Calculated properties

[r²SCAN+D4] BaSrCu6O8 (Immm, orthorhombic) (remark: doubtful: it includes the strain energy of another functional's geometry): energy of mixing from BaCu3O4 and SrCu3O4 in the Cmmm structure = 2.693 meV/atom